Calculated properties

Calculations on Na3Cr(CO3)(PO4) [P2_1/m] with r2SCAN+U yield a maximum sphere-projected spin moment of 3.13 μ_B.
Calculations on LaCrRuP2 [I-4m2] with r²SCAN yield a maximum sphere-projected spin moment of 2.54 μ_B.
With r²SCAN, we obtain for AgV4Se8 [C2/m] a maximum sphere-projected spin moment of 1.48 μ_B.
Calculations on PuBr5Cl [Cm] with r2SCAN+rVV10 yield a maximum sphere-projected spin moment of 3.99 μ_B.
With r2SCAN+rVV10, we obtain for C12H10MnN2O6 [C2/c] a maximum sphere-projected spin moment of 4.14 μ_B.
Calculations on OsSe2Br12 [C2/m] with r2SCAN+rVV10 yield a maximum sphere-projected spin moment of 1.22 μ_B.
With r2SCAN+U+rVV10, we obtain for CsRbCoBr4 [P2_1/m] a maximum sphere-projected spin moment of 2.58 μ_B.
Calculations on Mg2CoN2 [C2/m] with r²SCAN yield a maximum sphere-projected spin moment of 1.78 μ_B.